Relaxed structures from a DFT study of these cases:
- tricarbonyl(trimethylenemethane)ruthenium adsorbed on a full inhibitor layer of aniline (bound by aniline + OH* → C6H6N* + H2O; 4.3 per nm²) on amorphous InGaZnO4 with 6.9 OH per nm²
- the reaction O-H* + Ru(tmm)(CO)3 → O-Ru(CO)3(tmm·H)* (Ru(tmm)(CO)3 = tricarbonyl(trimethylenemethane)ruthenium) at a full inhibitor layer of aniline (bound by aniline + OH* → C6H6N* + H2O; 4.3 per nm²) on amorphous InGaZnO4 with 6.9 OH per nm²
- the reaction [C6H6N]* + Ru(tmm)(CO)3 → [C6H6N]Ru(tmm)(CO)2* + CO (Ru(tmm)(CO)3 = tricarbonyl(trimethylenemethane)ruthenium) at a full inhibitor layer of aniline (bound by aniline + OH* → C6H6N* + H2O; 4.3 per nm²) on amorphous InGaZnO4 with 6.9 OH per nm²
- the reaction Ru(tmm)(CO)3 → Ru(tmm)(CO)2* + CO (Ru(tmm)(CO)3 = tricarbonyl(trimethylenemethane)ruthenium) at a full inhibitor layer of aniline (bound by aniline + OH* → C6H6N* + H2O; 4.3 per nm²) on amorphous InGaZnO4 with 6.9 OH per nm²
- tricarbonyl(trimethylenemethane)ruthenium adsorbed on a full inhibitor layer of aniline (bound by aniline + OH* → C6H6N* + H2O; 4.3 per nm²), less one molecule per cell, on amorphous InGaZnO4 with 6.9 OH per nm²
- the reaction O-H* + Ru(tmm)(CO)3 → O-Ru(CO)3(tmm·H)* (Ru(tmm)(CO)3 = tricarbonyl(trimethylenemethane)ruthenium) at a full inhibitor layer of aniline (bound by aniline + OH* → C6H6N* + H2O; 4.3 per nm²), less one molecule per cell, on amorphous InGaZnO4 with 6.9 OH per nm²
- the reaction Ru(tmm)(CO)3 → Ru(tmm)(CO)2* + CO (Ru(tmm)(CO)3 = tricarbonyl(trimethylenemethane)ruthenium) at a full inhibitor layer of aniline (bound by aniline + OH* → C6H6N* + H2O; 4.3 per nm²), less one molecule per cell, on amorphous InGaZnO4 with 6.9 OH per nm²
- the reaction [C6H6N]* + Ru(tmm)(CO)3 → [C6H6N]Ru(tmm)(CO)2* + CO (Ru(tmm)(CO)3 = tricarbonyl(trimethylenemethane)ruthenium) at a full inhibitor layer of aniline (bound by aniline + OH* → C6H6N* + H2O; 4.3 per nm²), less one molecule per cell, on amorphous InGaZnO4 with 6.9 OH per nm²

They can include metastable forms and reference structures, such as a clean host or a free molecule. Learned potentials proposed many of the starting structures, and made any amorphous part.

A slab (C24Ga12H34In12N4O51Zn12), relaxed in r2SCAN+rVV10 with the first 49 atoms held:
149
Lattice="10.829 0 0 0.3179 10.7511 0 0 0 30" pbc="T T F"
H 6.159 1.301 6.038
H 9.985 6.903 6
O 6.706 1.677 6.732
H 1.831 8.44 6.737
O 10.09 6.826 6.95
O 8.868 9.608 7.05
H 6.772 5.285 7.134
O 2.513 8.651 7.381
H 3.297 10.146 7.561
Zn 3.717 7.121 7.902
Zn 6.086 3.032 8.03
O 6.423 4.947 7.963
O 2.601 5.678 8.016
In 7.698 0.346 8.124
Zn 0.766 6.134 8.088
Ga 9.493 8.29 8.071
O 3.888 10.652 8.162
O 5.386 7.717 8.442
O 4.489 2.702 9.114
O 0.259 7.92 9.051
O 1.716 3.176 9.243
Zn 1.709 9.127 9.236
Ga 4.83 9.322 9.173
O 7.258 2.042 9.269
In 2.622 1.39 9.402
H 9.552 5.044 9.396
O 10.501 5.272 9.447
O 6.345 10.305 9.376
O 8.415 7.617 9.45
In 3.377 4.463 9.578
In 6.727 6.307 9.645
O 9.246 10.389 9.787
O 0.994 0.127 9.881
O 3.435 8.629 10.243
In 5.629 1.426 10.6
O 8.09 4.944 10.619
O 4.987 5.459 10.582
Ga 10.218 0.599 10.681
O 9.913 2.411 10.734
Zn 8.079 2.971 10.749
In 10.23 7.105 10.838
In 7.68 9.351 10.783
In 0.573 3.853 10.89
O 3.678 0.929 11.12
O 2.184 5.177 11.183
Zn 4.381 7.154 11.381
O 6.287 7.765 11.385
O 6.467 2.804 11.964
Zn 2.419 8.977 11.968
O 0.554 8.523 11.882
O 6.56 0.066 11.978
O 1.542 2.354 12.124
O 10.399 5.53 12.197
Zn 5.673 4.572 12.294
Ga 8.681 4.977 12.437
O 9.961 0.341 12.517
O 8.756 8.313 12.478
Ga 2.911 1.203 12.872
O 3.311 7.318 12.9
Ga 7.102 7.531 13.066
Ga 10.272 9.344 13.114
O 8.915 3.304 13.198
O 7.175 5.708 13.202
In 2.319 5.414 13.257
O 3.076 10.104 13.336
In 10.745 2.161 13.454
In 6.578 1.283 13.591
O 4.278 4.614 13.685
O 4.465 1.68 13.894
Zn 4.13 8.614 14.118
O 6.025 8.402 14.249
O 1.613 1.321 14.459
O 1.019 4.054 14.501
O 1.231 6.595 14.665
Ga 4.781 3.263 14.801
O 10.806 9.612 14.848
O 7.548 0.012 14.954
O 6.647 2.948 15.014
Ga 8.44 3.399 15.016
H 1.713 7.357 15.05
Zn 1.875 10.281 15.149
O 9.744 2.129 15.437
O 9.111 5.039 15.47
O 2.822 8.626 15.65
Ga 6.973 9.289 15.587
Ga 0.199 5.364 15.675
Zn 9.217 0.347 15.87
O 8.283 8.033 15.88
H 4.575 5.736 16.015
In 1.641 2.609 16.06
Zn 10.262 8.522 16.4
N 3.816 3.178 16.486
H 2.881 8.278 16.545
H 4.724 9.196 16.591
Ga 8.585 6.39 16.674
N 5.562 9.743 16.729
O 10.424 6.704 16.912
O 1.579 0.72 17.042
H 4.18 2.354 16.977
C 4.18 5.56 17.013
O 0.707 4.161 17.121
H 6.79 1.099 17.237
C 3.802 4.28 17.402
N 10.171 10.163 17.511
H 4.46 7.588 17.644
H 11.094 10.601 17.589
H 2.289 0.545 17.675
C 5.449 10.6 17.799
H 1.027 4.563 17.935
C 4.078 6.612 17.921
C 6.025 0.919 17.986
N 7.385 5.904 17.979
H 9.396 4.16 18.143
H 6.595 6.511 18.137
H 7.911 8.899 18.209
C 3.325 4.075 18.702
H 3.733 9.6 18.651
C 9.594 10.099 18.798
C 4.433 10.425 18.762
H 3.051 3.072 19.012
C 8.774 4.221 19.032
C 8.408 9.399 19.033
C 5.951 1.722 19.114
C 7.684 5.104 19.066
H 6.669 2.523 19.242
C 3.568 6.417 19.197
C 3.194 5.134 19.586
H 10.837 0.501 19.712
C 4.046 0.49 19.887
H 3.49 7.247 19.888
C 10.226 10.715 19.883
C 4.972 1.508 20.081
H 9.921 2.751 20.069
C 9.077 3.428 20.128
C 6.904 5.143 20.232
H 6.057 5.819 20.277
C 7.863 9.333 20.307
H 6.937 8.789 20.459
H 3.268 0.309 20.622
H 2.811 4.955 20.583
H 4.934 2.136 20.962
C 9.678 10.646 21.156
C 8.3 3.473 21.282
C 7.211 4.337 21.318
C 8.489 9.96 21.377
H 9.866 0.384 21.981
H 8.534 2.84 22.128
H 6.592 4.39 22.207
H 8.06 9.91 22.37

A slab (C24Ga12H34In12N4O51Zn12), relaxed in r2SCAN+rVV10 with the first 49 atoms held:
149
Lattice="10.829 0 0 0.3179 10.7511 0 0 0 30" pbc="T T F"
H 6.159 1.301 6.038
H 9.985 6.903 6
O 6.706 1.677 6.732
H 1.831 8.44 6.737
O 10.09 6.826 6.95
O 8.868 9.608 7.05
H 6.772 5.285 7.134
O 2.513 8.651 7.381
H 3.297 10.146 7.561
Zn 3.717 7.121 7.902
Zn 6.086 3.032 8.03
O 6.423 4.947 7.963
O 2.601 5.678 8.016
In 7.698 0.346 8.124
Zn 0.766 6.134 8.088
Ga 9.493 8.29 8.071
O 3.888 10.652 8.162
O 5.386 7.717 8.442
O 4.489 2.702 9.114
O 0.259 7.92 9.051
O 1.716 3.176 9.243
Zn 1.709 9.127 9.236
Ga 4.83 9.322 9.173
O 7.258 2.042 9.269
In 2.622 1.39 9.402
H 9.552 5.044 9.396
O 10.501 5.272 9.447
O 6.345 10.305 9.376
O 8.415 7.617 9.45
In 3.377 4.463 9.578
In 6.727 6.307 9.645
O 9.246 10.389 9.787
O 0.994 0.127 9.881
O 3.435 8.629 10.243
In 5.629 1.426 10.6
O 8.09 4.944 10.619
O 4.987 5.459 10.582
Ga 10.218 0.599 10.681
O 9.913 2.411 10.734
Zn 8.079 2.971 10.749
In 10.23 7.105 10.838
In 7.68 9.351 10.783
In 0.573 3.853 10.89
O 3.678 0.929 11.12
O 2.184 5.177 11.183
Zn 4.381 7.154 11.381
O 6.287 7.765 11.385
O 6.467 2.804 11.964
Zn 2.419 8.977 11.968
O 0.568 8.522 11.819
O 6.581 0.077 11.994
O 1.526 2.369 12.191
O 10.412 5.536 12.202
Zn 5.674 4.575 12.291
Ga 8.69 4.987 12.434
O 9.982 0.329 12.543
O 8.765 8.306 12.452
Ga 2.903 1.233 12.862
O 3.302 7.339 12.907
Ga 7.109 7.538 13.067
Ga 10.291 9.315 13.072
O 8.92 3.31 13.184
O 7.179 5.714 13.199
In 2.294 5.425 13.264
O 3.068 10.151 13.268
In 10.736 2.162 13.535
In 6.525 1.292 13.609
O 4.263 4.647 13.664
O 4.421 1.717 13.922
Zn 4.11 8.606 14.149
O 6.03 8.454 14.212
O 1.544 1.293 14.587
O 1.045 4.049 14.558
O 1.294 6.573 14.75
H 1.05 7.513 14.651
O 11.039 9.21 14.726
Ga 4.747 3.323 14.812
O 6.607 2.98 14.997
Ga 8.386 3.455 14.983
Zn 1.893 10.195 14.98
O 7.384 0.071 15.123
O 9.108 5.074 15.406
O 9.616 2.145 15.46
Ga 6.942 9.226 15.628
Ga 0.19 5.375 15.713
O 8.328 8.04 15.759
O 3.158 8.994 15.808
H 3.801 5.878 15.946
Zn 8.95 0.523 16.134
In 1.656 2.625 16.159
Zn 10.26 8.555 16.388
H 3.811 9.453 16.358
N 3.832 3.237 16.51
Ga 8.551 6.413 16.604
O 10.366 6.724 16.926
H 4.222 2.433 17.011
C 3.598 5.641 16.987
N 5.709 9.279 17.045
H 6.325 1.027 17.086
O 0.626 4.174 17.149
H 5.302 8.38 17.276
O 1.538 0.988 17.425
C 3.672 4.323 17.432
H 3.05 7.642 17.461
N 10.222 10.221 17.459
H 0.318 10.677 17.48
H 9.13 3.995 17.833
N 7.235 5.878 17.782
C 3.19 6.644 17.86
C 5.786 0.736 17.983
H 2.292 0.823 18.002
H 0.881 4.568 17.99
H 6.492 6.529 17.994
C 5.55 10.197 18.067
H 8.008 8.973 18.313
C 8.51 4.041 18.724
C 3.395 4.037 18.771
C 7.487 4.997 18.825
C 9.785 10.076 18.807
C 5.681 1.617 19.049
H 6.143 2.595 18.975
H 3.441 3.011 19.118
C 8.61 9.39 19.113
C 2.9 6.356 19.189
C 4.816 9.866 19.217
H 4.368 8.879 19.291
H 0.323 0.378 19.613
C 3.022 5.048 19.645
H 9.567 2.438 19.658
C 8.774 3.169 19.769
H 2.555 7.139 19.854
C 10.557 10.593 19.851
C 6.731 5.03 20.007
H 5.93 5.757 20.101
C 4.988 1.263 20.204
C 4.383 0.013 20.269
C 8.207 9.235 20.432
H 7.288 8.703 20.646
H 2.8 4.803 20.677
C 8.027 3.214 20.942
H 4.924 1.957 21.032
C 7.006 4.153 21.047
C 10.15 10.431 21.169
H 4.144 10.474 21.153
C 8.973 9.756 21.469
H 8.229 2.519 21.747
H 10.442 0.09 21.966
H 6.411 4.208 21.953
H 8.656 9.633 22.497

A slab (C31Ga12H40In12N4O54RuZn12), relaxed in r2SCAN+rVV10 with the first 49 atoms held:
166
Lattice="10.829 0 0 0.3179 10.7511 0 0 0 32.5" pbc="T T F"
H 6.159 1.301 6.038
H 9.985 6.903 6
O 6.706 1.677 6.732
H 1.831 8.44 6.737
O 10.09 6.826 6.95
O 8.868 9.608 7.05
H 6.772 5.285 7.134
O 2.513 8.651 7.381
H 3.297 10.146 7.561
Zn 3.717 7.121 7.902
Zn 6.086 3.032 8.03
O 6.423 4.947 7.963
O 2.601 5.678 8.016
In 7.698 0.346 8.124
Zn 0.766 6.134 8.088
Ga 9.493 8.29 8.071
O 3.888 10.652 8.162
O 5.386 7.717 8.442
O 4.489 2.702 9.114
O 0.259 7.92 9.051
O 1.716 3.176 9.243
Zn 1.709 9.127 9.236
Ga 4.83 9.322 9.173
O 7.258 2.042 9.269
In 2.622 1.39 9.402
H 9.552 5.044 9.396
O 10.501 5.272 9.447
O 6.345 10.305 9.376
O 8.415 7.617 9.45
In 3.377 4.463 9.578
In 6.727 6.307 9.645
O 9.246 10.389 9.787
O 0.994 0.127 9.881
O 3.435 8.629 10.243
In 5.629 1.426 10.6
O 8.09 4.944 10.619
O 4.987 5.459 10.582
Ga 10.218 0.599 10.681
O 9.913 2.411 10.734
Zn 8.079 2.971 10.749
In 10.23 7.105 10.838
In 7.68 9.351 10.783
In 0.573 3.853 10.89
O 3.678 0.929 11.12
O 2.184 5.177 11.183
Zn 4.381 7.154 11.381
O 6.287 7.765 11.385
O 6.467 2.804 11.964
Zn 2.419 8.977 11.968
O 0.571 8.57 11.721
O 6.601 0.1 11.997
O 10.397 5.537 12.205
O 1.511 2.349 12.339
Zn 5.658 4.574 12.321
Ga 8.665 4.994 12.431
O 8.778 8.308 12.42
O 9.971 0.359 12.546
Ga 2.94 1.23 12.807
O 3.296 7.357 12.903
Ga 10.3 9.333 12.996
Ga 7.118 7.572 13.098
O 8.871 3.346 13.235
O 7.155 5.74 13.196
In 2.257 5.418 13.258
O 2.975 10.206 13.284
In 6.563 1.317 13.628
In 10.685 2.141 13.657
O 4.192 4.6 13.653
O 4.399 1.667 13.917
O 6.01 8.611 14.116
Zn 4.096 8.607 14.156
O 0.872 4.063 14.555
H 1.042 7.528 14.551
O 0.323 9.08 14.565
O 1.28 6.581 14.69
Ga 4.622 3.271 14.822
O 1.301 1.245 15.007
O 6.498 3.027 15.015
Ga 8.285 3.516 15.023
Zn 1.898 10.149 14.987
O 7.449 0.193 15.196
O 9.529 2.245 15.522
O 8.253 8.033 15.519
Ga 6.958 9.336 15.545
O 8.93 5.12 15.58
Ga 10.889 5.483 15.629
O 3.198 9.002 15.835
H 3.425 5.833 15.986
Zn 10.123 8.657 16.106
In 1.37 2.788 16.305
H 3.909 9.42 16.36
N 3.625 3.181 16.506
Zn 8.832 0.821 16.581
Ga 8.515 6.574 16.684
O 10.342 6.881 16.78
H 6.082 1.201 16.864
H 3.986 2.338 16.96
C 3.623 5.594 17.026
N 5.753 9.366 16.996
O 0.623 4.51 17.164
H 5.545 8.422 17.315
H 11.135 10.492 17.347
C 3.78 4.274 17.439
N 10.191 10.106 17.406
H 3.463 7.628 17.628
H 1.016 5.088 17.826
C 5.943 0.826 17.874
C 3.663 6.619 17.967
C 5.912 10.229 18.072
O 0.617 1.834 18.168
N 7.413 6.791 18.154
O 9.176 2.055 18.343
H 7.276 7.778 18.343
H 8.296 4.285 18.436
H 0.954 8.299 18.557
C 10.048 9.561 18.731
C 10.312 2.147 18.797
H 6.452 2.687 18.793
C 3.989 3.998 18.788
C 6.144 1.663 18.962
H 4.07 2.97 19.114
H 1.989 10.585 19.086
C 10.976 8.627 19.204
H 8.306 10.702 19.23
H 3.222 0.696 19.265
C 7.905 4.736 19.345
C 7.456 6.058 19.332
C 3.912 6.341 19.304
C 5.709 9.787 19.383
H 5.389 8.762 19.536
C 9 9.943 19.562
C 4.089 5.026 19.71
C 2.467 0.1 19.779
O 0.995 5.46 19.82
C 0.896 4.325 19.984
H 3.935 7.139 20.037
H 3.259 9.92 20.096
C 5.96 1.206 20.263
Ru 0.665 2.513 20.37
H 8.231 2.969 20.481
C 7.874 3.99 20.514
C 7.017 6.615 20.543
C 10.864 8.113 20.488
C 5.879 10.641 20.459
H 6.722 7.655 20.568
H 4.279 4.793 20.751
C 8.878 9.397 20.836
H 0.406 10.442 20.843
H 0.784 7.428 20.852
C 1.918 0.791 20.993
H 6.121 1.872 21.101
H 3.549 2.182 21.187
C 9.806 8.482 21.306
C 0.597 0.478 21.367
H 8.061 9.717 21.47
H 5.693 10.275 21.464
C 2.575 1.896 21.561
C 7.403 4.537 21.702
C 6.989 5.865 21.706
C 10.553 2.937 21.866
H 9.713 8.07 22.303
H 0.267 0.648 22.385
H 2.342 2.205 22.573
H 7.399 3.953 22.614
H 6.648 6.326 22.627
O 10.009 3.168 22.856

A slab (C24Ga12H34In12N4O51Zn12), relaxed in r2SCAN+rVV10 with the first 49 atoms held:
149
Lattice="10.829 0 0 0.3179 10.7511 0 0 0 30" pbc="T T F"
H 6.159 1.301 6.038
H 9.985 6.903 6
O 6.706 1.677 6.732
H 1.831 8.44 6.737
O 10.09 6.826 6.95
O 8.868 9.608 7.05
H 6.772 5.285 7.134
O 2.513 8.651 7.381
H 3.297 10.146 7.561
Zn 3.717 7.121 7.902
Zn 6.086 3.032 8.03
O 6.423 4.947 7.963
O 2.601 5.678 8.016
In 7.698 0.346 8.124
Zn 0.766 6.134 8.088
Ga 9.493 8.29 8.071
O 3.888 10.652 8.162
O 5.386 7.717 8.442
O 4.489 2.702 9.114
O 0.259 7.92 9.051
O 1.716 3.176 9.243
Zn 1.709 9.127 9.236
Ga 4.83 9.322 9.173
O 7.258 2.042 9.269
In 2.622 1.39 9.402
H 9.552 5.044 9.396
O 10.501 5.272 9.447
O 6.345 10.305 9.376
O 8.415 7.617 9.45
In 3.377 4.463 9.578
In 6.727 6.307 9.645
O 9.246 10.389 9.787
O 0.994 0.127 9.881
O 3.435 8.629 10.243
In 5.629 1.426 10.6
O 8.09 4.944 10.619
O 4.987 5.459 10.582
Ga 10.218 0.599 10.681
O 9.913 2.411 10.734
Zn 8.079 2.971 10.749
In 10.23 7.105 10.838
In 7.68 9.351 10.783
In 0.573 3.853 10.89
O 3.678 0.929 11.12
O 2.184 5.177 11.183
Zn 4.381 7.154 11.381
O 6.287 7.765 11.385
O 6.467 2.804 11.964
Zn 2.419 8.977 11.968
O 0.565 8.501 11.885
O 6.563 0.067 11.982
O 1.536 2.36 12.132
O 10.408 5.535 12.208
Zn 5.679 4.575 12.294
Ga 8.687 4.98 12.442
O 9.96 0.324 12.515
O 8.764 8.311 12.458
Ga 2.899 1.217 12.863
O 3.305 7.327 12.904
Ga 7.112 7.541 13.072
Ga 10.28 9.323 13.104
O 8.908 3.285 13.164
O 7.18 5.715 13.207
In 2.315 5.431 13.266
O 3.065 10.13 13.297
In 10.733 2.146 13.447
In 6.531 1.268 13.602
O 4.281 4.64 13.69
O 4.433 1.696 13.915
Zn 4.127 8.642 14.106
O 6.019 8.435 14.224
O 1.581 1.307 14.47
O 1.047 4.059 14.517
Ga 4.767 3.292 14.81
O 1.324 6.592 14.802
O 10.814 9.579 14.84
O 6.628 2.943 15.008
Ga 8.423 3.366 14.981
O 7.422 0.021 15.054
Zn 1.875 10.251 15.109
H 1.829 7.277 15.272
O 9.705 2.085 15.406
O 9.147 4.998 15.366
Ga 6.961 9.214 15.628
Ga 0.212 5.327 15.71
O 8.322 7.977 15.68
O 3.007 8.778 15.739
Zn 9.178 0.303 15.836
H 3.835 5.833 16.047
In 1.622 2.576 16.074
Zn 10.264 8.47 16.39
H 3.63 9.118 16.399
N 3.807 3.167 16.496
Ga 8.528 6.341 16.504
O 10.339 6.646 16.919
H 4.19 2.345 16.974
N 5.688 9.327 17.015
O 1.57 0.71 17.074
H 6.554 0.973 17.101
C 3.586 5.552 17.068
O 0.608 4.075 17.151
H 5.367 8.421 17.338
C 3.632 4.213 17.453
H 6.267 6.271 17.549
N 10.126 10.113 17.475
N 7.157 5.799 17.618
H 3.036 7.536 17.632
H 11.027 10.593 17.575
H 2.193 0.537 17.79
H 0.983 4.467 17.948
C 5.924 0.757 17.959
C 3.15 6.516 17.974
C 5.558 10.281 18.016
H 9.282 4.373 18.354
H 8.441 8.249 18.405
C 9.453 10.12 18.722
C 3.306 3.873 18.77
C 7.366 5.231 18.865
C 5.854 1.653 19.016
H 6.435 2.57 18.977
H 3.343 2.833 19.073
C 8.535 4.502 19.132
C 8.592 9.083 19.081
C 4.724 10.044 19.123
H 4.18 9.105 19.184
C 2.799 6.172 19.274
H 9.989 1.235 19.351
C 9.336 0.413 19.631
C 2.902 4.844 19.674
H 5.506 5.92 19.695
C 6.414 5.36 19.887
H 2.436 6.926 19.961
C 5.068 1.383 20.133
C 4.328 0.208 20.165
C 7.941 9.088 20.307
C 8.746 3.951 20.387
H 9.665 3.406 20.572
H 7.285 8.262 20.561
H 2.651 4.553 20.687
C 8.691 0.411 20.859
H 5.04 2.085 20.957
H 4.018 10.733 21.02
C 6.631 4.788 21.132
C 8.146 10.128 21.205
C 7.8 4.084 21.399
H 8.85 1.234 21.546
H 5.881 4.908 21.907
H 7.637 10.136 22.16
H 7.97 3.651 22.376

A slab (C31Ga12H40In12N4O54RuZn12), relaxed in r2SCAN+rVV10 with the first 49 atoms held:
166
Lattice="10.829 0 0 0.3179 10.7511 0 0 0 32.5" pbc="T T F"
H 6.159 1.301 6.038
H 9.985 6.903 6
O 6.706 1.677 6.732
H 1.831 8.44 6.737
O 10.09 6.826 6.95
O 8.868 9.608 7.05
H 6.772 5.285 7.134
O 2.513 8.651 7.381
H 3.297 10.146 7.561
Zn 3.717 7.121 7.902
Zn 6.086 3.032 8.03
O 6.423 4.947 7.963
O 2.601 5.678 8.016
In 7.698 0.346 8.124
Zn 0.766 6.134 8.088
Ga 9.493 8.29 8.071
O 3.888 10.652 8.162
O 5.386 7.717 8.442
O 4.489 2.702 9.114
O 0.259 7.92 9.051
O 1.716 3.176 9.243
Zn 1.709 9.127 9.236
Ga 4.83 9.322 9.173
O 7.258 2.042 9.269
In 2.622 1.39 9.402
H 9.552 5.044 9.396
O 10.501 5.272 9.447
O 6.345 10.305 9.376
O 8.415 7.617 9.45
In 3.377 4.463 9.578
In 6.727 6.307 9.645
O 9.246 10.389 9.787
O 0.994 0.127 9.881
O 3.435 8.629 10.243
In 5.629 1.426 10.6
O 8.09 4.944 10.619
O 4.987 5.459 10.582
Ga 10.218 0.599 10.681
O 9.913 2.411 10.734
Zn 8.079 2.971 10.749
In 10.23 7.105 10.838
In 7.68 9.351 10.783
In 0.573 3.853 10.89
O 3.678 0.929 11.12
O 2.184 5.177 11.183
Zn 4.381 7.154 11.381
O 6.287 7.765 11.385
O 6.467 2.804 11.964
Zn 2.419 8.977 11.968
O 0.542 8.561 11.832
O 6.562 0.071 11.977
O 10.392 5.521 12.197
O 1.539 2.346 12.289
Zn 5.679 4.572 12.279
O 8.742 8.305 12.445
O 9.97 0.399 12.518
Ga 8.674 4.957 12.465
Ga 2.961 1.234 12.837
O 3.328 7.35 12.917
Ga 10.209 9.385 13.033
Ga 7.091 7.545 13.078
O 7.154 5.721 13.196
O 8.913 3.321 13.303
In 2.304 5.408 13.269
O 3.041 10.168 13.298
In 6.677 1.304 13.584
In 10.753 2.177 13.649
O 4.223 4.525 13.582
O 4.48 1.612 13.882
Zn 4.148 8.644 14.145
O 6.05 8.474 14.272
O 1.008 4.057 14.572
O 1.228 6.613 14.651
O 10.812 9.584 14.716
Ga 4.722 3.209 14.754
O 7.726 0.004 14.863
O 1.512 1.31 14.85
Zn 1.817 10.191 14.881
O 6.597 2.962 14.968
Ga 8.389 3.474 15.144
H 1.754 7.323 15.073
O 9.053 5.155 15.489
H 5.033 5.612 15.512
O 9.652 2.178 15.58
O 2.809 8.7 15.61
Ga 7.078 9.355 15.571
Ga 10.983 5.386 15.668
O 8.363 8.074 15.846
Zn 9.239 0.37 16.073
Zn 10.378 8.483 16.203
In 1.616 2.715 16.321
N 3.771 3.377 16.429
C 4.503 5.733 16.452
H 2.987 8.516 16.537
H 5.151 7.737 16.64
Ga 8.657 6.493 16.783
O 10.5 6.75 16.92
N 5.954 10.066 16.901
H 7.363 1.305 16.952
C 3.818 4.681 17.042
H 4.131 2.695 17.101
C 4.555 6.96 17.098
O 0.469 4.235 17.196
H 5.12 9.556 17.151
H 0.789 10.43 17.234
N 10.663 10.107 17.388
C 7.132 3.812 17.469
C 7.219 0.85 17.928
H 0.819 4.747 17.935
O 6.177 3.64 18.041
C 6.556 10.608 18.042
O 1.757 1.571 18.097
H 6.7 7.039 18.097
N 7.481 6.406 18.191
H 0.856 1.329 18.344
C 3.187 4.881 18.27
C 3.893 7.176 18.298
C 10.631 9.505 18.678
H 2.709 4.041 18.767
H 3.929 8.139 18.798
H 8.501 9.274 18.752
H 8.605 2.138 18.929
C 3.205 6.12 18.886
H 1.935 9.563 18.897
C 7.861 1.357 19.052
H 9.384 4.775 19.102
C 9.438 9.074 19.252
C 1.002 9.217 19.334
C 6.215 10.184 19.332
C 7.593 5.907 19.475
H 5.467 9.412 19.453
C 8.627 5.036 19.839
H 2.694 6.26 19.83
H 0.482 3.842 19.916
H 10.381 1.555 20.2
H 5.84 6.934 20.179
C 7.514 0.926 20.322
Ru 2.412 1.756 20.323
C 4.116 2.555 20.353
C 6.64 6.252 20.445
C 9.444 8.394 20.461
C 1.003 8.513 20.53
C 6.826 10.725 20.452
O 5.105 3.085 20.612
C 3.076 0.055 20.7
C 1.201 3.622 20.699
H 8.503 8.083 20.896
C 0.286 1.391 20.983
H 1.944 8.309 21.025
H 1.747 4.468 21.098
C 8.693 4.53 21.13
C 10.638 8.098 21.105
H 8.001 1.34 21.195
O 3.78 9.815 21.159
H 9.501 3.86 21.396
H 6.524 10.381 21.434
H 0.151 0.487 21.564
C 0.942 2.514 21.559
C 6.722 5.748 21.732
H 10.635 7.552 22.04
C 7.748 4.879 22.086
C 2.059 2.175 22.407
H 5.973 6.035 22.461
H 2.663 2.98 22.811
H 1.983 1.293 23.032
H 7.809 4.477 23.089
